amorphous SiO₂ with 4.1×10¹⁴ OH/cm², reaction O-[C3H9Si]* + HfCp(NMe2)3 → O-Hf(C5H5)(NMe2)2* + [C3H9Si]NMe2 (HfCp(NMe2)3 = (cyclopentadienyl)tris(dimethylamido)hafnium) at a full inhibitor layer of (dimethylamino)trimethylsilane (bound by SiMe3(NMe2) + H* → SiC3H9* + C2H7N; 2.8 per nm²), less one molecule per cell,, 1.45 nm² cell / rev-vdW-DF2//r2SCAN+rVV10 (remark: not checked against measurements; one patch of a glass that a learned potential made; the slab has a lower form) / apparent barrier (transition state vs. separated reactants) 2.07 eV / ΔE‡ (from the adsorbed state) 2.76 eV / ΔE_rxn (separated reactants → adsorbed products) 1.07 eV / reaction energy from the separated reactants to the separated products -0.08 eV
a-Si₃N₄ slab terminated by NH₂ (4.3 nm⁻²) and NH (4.3 nm⁻²), reaction N-H* + Hf(MeCp)2Me(OMe) → N-Hf(MeCp)2(OMe)* + CH4 (Hf(MeCp)2Me(OMe) = methoxo(methyl)bis(methylcyclopentadienyl)hafnium) at a full inhibitor layer of acetylacetone (enol) (bound by Hacac + NH2* → C5H7O2* + NH3; 3.4 per nm²), less one molecule per cell,, 1.16 nm² cell / HSE06-D3(BJ)//r2SCAN+rVV10 (remark: not checked against measurements; an unconfirmed saddle; its edge-sharing tetrahedra may be unusually reactive; one patch of a glass that a learned potential made; the slab has a lower form) / apparent barrier (transition state vs. separated reactants) 1.49 eV / ΔE‡ (from the adsorbed state) 2.43 eV / ΔE_TS, inhibited minus uninhibited surface, each at its best site 1.57 eV
amorphous SiBCN with 8% H (modelled as Si28B24N54C8H10), reaction B-N + HF → B-F + H-N of one molecule with one B-N bond, at one 1.46 Å bond picked as typical, with the attacked B bonded to 3 N, and the leaving N to 1 B and 2 Si at angles of 81° and 83° to the bond / r2SCAN+rVV10 (remark: barely checked against measurements; the glass is a bond-switching model; this glass's gap and easiest reactions may be those of defects; probably about 0.2 eV too low, to judge by coupled cluster on molecules; the highest of 2 saddles; a higher saddle may lie on the way) / relative TS energy ΔE_TS (w.r.t. the gas-phase reactant and guest-free glass) 0.77 eV
bare (0001) face of ruthenium, reaction Ru(EtCp)2 → C14H17Ru* + H* (by C-H scission; Ru(EtCp)2 = bis(ethylcyclopentadienyl)ruthenium) at a full inhibitor layer of methoxytrimethylsilane (bound by SiMe3(OMe) → SiC4H11O* + ½ H2; 2.5 per nm²), less one molecule per cell,, 1.57 nm² cell / r2SCAN+rVV10 (remark: not checked against measurements; a higher saddle may lie on the way) / apparent barrier (transition state vs. separated reactants) -0.21 eV / ΔE‡ (from the adsorbed state) 0.90 eV / ΔE_TS, inhibited minus uninhibited surface, each at its best site 2.08 eV
bare (110) face of tungsten, reaction MoCl5 → MoCl4* + Cl* at a full inhibitor layer of 1,3-dimethylimidazol-2-ylidene (bound by IMe → C5H7N2* + ½ H2; 3.4 per nm²), less one molecule per cell,, 1.48 nm² cell / optB88-vdW//r2SCAN+rVV10 (remark: not checked against measurements; an unconfirmed saddle) / apparent barrier (transition state vs. separated reactants) -4.96 eV / ΔE_TS, inhibited minus uninhibited surface, each at its best site 1.04 eV
amorphous Al₂O₃ with 7.2×10¹⁴ OH/cm², reaction O-H* + MoO2Cl2 → O-MoO2Cl* + HCl at a full inhibitor layer of acetic acid (bound by AcOH + OH* → C2H3O2* + H2O; 5.4 per nm²), less one molecule per cell,, 1.11 nm² cell / r2SCAN+rVV10 (remark: not checked against measurements; one patch of a glass that a learned potential made; the reference layer relaxed to a lower form; the slab has a lower form) / apparent barrier (transition state vs. separated reactants) 0.28 eV / ΔE‡ (from the adsorbed state) 1.45 eV / ΔE_rxn (separated reactants → adsorbed products) -0.26 eV / reaction energy from the separated reactants to the separated products 0.26 eV
amorphous Ta2O5 with 4.7 OH per nm², reaction O-H* + Ru(tmm)(CO)3 → O-Ru(CO)3(tmm·H)* (Ru(tmm)(CO)3 = tricarbonyl(trimethylenemethane)ruthenium) at a full inhibitor layer of butanethiol (bound by BuSH + OH* → C4H9S* + H2O; 3.1 per nm²), less one molecule per cell,, 1.27 nm² cell / optB88-vdW//r2SCAN+rVV10 (remark: not checked against measurements; an unconfirmed saddle; one patch of a glass that a learned potential made; the slab has a lower form) / apparent barrier (transition state vs. separated reactants) -0.26 eV / ΔE‡ (from the adsorbed state) 0.99 eV / ΔE_TS, inhibited minus uninhibited surface, each at its best site -0.33 eV
amorphous TiO₂ with 4.1×10¹⁴ OH/cm², reaction O-H* + Ru(tmm)(CO)3 → O-Ru(CO)3(tmm·H)* (Ru(tmm)(CO)3 = tricarbonyl(trimethylenemethane)ruthenium) at a full inhibitor layer of bis(dimethylamino)dimethylsilane (bound by SiMe2(NMe2)2 + H* → SiC4H12N* + C2H7N; 2.0 per nm²), 1.46 nm² cell / r2SCAN+rVV10 (remark: not checked against measurements; an unconfirmed saddle; one patch of a glass that a learned potential made) / apparent barrier (transition state vs. separated reactants) 0.91 eV / ΔE‡ (from the adsorbed state) 1.53 eV / ΔE_TS, inhibited minus uninhibited surface, each at its best site 0.62 eV
bare (111) face of copper, reaction Ru(tmm)(CO)3 → Ru(tmm)(CO)2* + CO* (Ru(tmm)(CO)3 = tricarbonyl(trimethylenemethane)ruthenium) at a full inhibitor layer of butylamine (bound by BuNH2 → C4H10N* + ½ H2; 6.1 per nm²), less one molecule per cell,, 1.48 nm² cell / optB88-vdW//r2SCAN+rVV10 (remark: not checked against measurements; an unconfirmed saddle) / apparent barrier (transition state vs. separated reactants) 2.50 eV / ΔE‡ (from the adsorbed state) 3.21 eV / ΔE_TS, inhibited minus uninhibited surface, each at its best site 2.54 eV
bare (110) face of molybdenum, reaction [C4H9S]* + GaMe3 → Me* + [C4H9S]GaMe2 (GaMe3 = trimethylgallium) at a full inhibitor layer of butanethiol (bound by BuSH → C4H9S* + ½ H2; 5.9 per nm²), less one molecule per cell,, 1.54 nm² cell / rev-vdW-DF2//r2SCAN+rVV10 (remark: not checked against measurements; from a constrained structure, not a true saddle; the top may be a constrained point on the way into the layer) / apparent barrier (transition state vs. separated reactants) 0.97 eV / ΔE‡ (from the adsorbed state) 1.33 eV
amorphous HfO2 with 6.7 OH per nm², reaction HfCl4 → HfCl3* + Cl* at a full inhibitor layer of methanesulfonic acid (bound by MeSO3H + OH* → CH3SO3* + H2O; 4.2 per nm²), less one molecule per cell,, 1.19 nm² cell / r2SCAN+rVV10 (remark: not checked against measurements; one patch of a glass that a learned potential made; the reference layer relaxed to a lower form) / apparent barrier (transition state vs. separated reactants) -0.42 eV / ΔE‡ (from the adsorbed state) 0.83 eV / ΔE_TS, inhibited minus uninhibited surface, each at its best site 1.85 eV
bare TiN(100) surface, reaction HexSH → C6H13S* + H* (by S-H scission, with the H going to the surface's N; HexSH = hexanethiol), 1.16 nm² cell / RPBE//r2SCAN+rVV10 (remark: r2SCAN+rVV10 missed its lab check on barriers) / apparent barrier (transition state vs. separated reactants) 0.62 eV
(0001) surface of AlN with three quarters of the topmost aluminum atoms capped by OH and the remainder by H₂O, etch step *Al + *OH + HF(g) → *Al-F + H2O(g) (HF turning OH into H2O), 1.00 nm² cell / HSE06-D3(BJ)//r2SCAN+rVV10 (remark: not checked against measurements; the polar slab has an unscreened field; the surface is metastable, as it has a lower form) / energy of the transition state relative to the isolated reactants -0.21 eV / reverse activation barrier relative to the adsorbed products 0.54 eV
amorphous-phase HfSiO₄, reaction Si-O + H2O → Si-OH + H-O of one molecule with one Si-O bond, lowest found in a search over such bonds / r2SCAN on r2SCAN+rVV10 geometries (remark: barely checked against measurements; a learned potential made the glass; probably about 0.2 eV too low, to judge by coupled cluster on molecules; the search is unsure in glasses with a metal; the attacked bond doesn't fully break) / relative TS energy ΔE_TS (w.r.t. the gas-phase reactant and guest-free glass) -0.19 eV
hydroxylated m-ZrO₂(1̄11) with 4.5 bridging OH/nm², reaction O-H* + MoO2Cl2 → O-MoO2Cl* + HCl at a full inhibitor layer of butanethiol (bound by BuSH + OH* → C4H9S* + H2O; 3.0 per nm²), less one molecule per cell,, 1.33 nm² cell / HSE06-D3(BJ)//r2SCAN+rVV10 (remark: not checked against measurements; from a constrained structure, not a true saddle; the products lie above the transition state) / apparent barrier (transition state vs. separated reactants) -1.12 eV / ΔE_TS, inhibited minus uninhibited surface, each at its best site 1.21 eV
amorphous MoO₃ with an OH density of 4.1 nm⁻², as a model of native Mo oxide, reaction O-H* + MoCl5 → O-MoCl4* + HCl at a full inhibitor layer of 3-hexyne (bound by hexyne + H* → C6H11*; 2.7 per nm²), less one molecule per cell,, 1.46 nm² cell / optB88-vdW//r2SCAN+rVV10 (remark: not checked against measurements; from a constrained structure, not a true saddle; one patch of a glass that a learned potential made; the constraint may raise the top; the products lie above the transition state) / apparent barrier (transition state vs. separated reactants) -0.64 eV / ΔE_TS, inhibited minus uninhibited surface, each at its best site -0.20 eV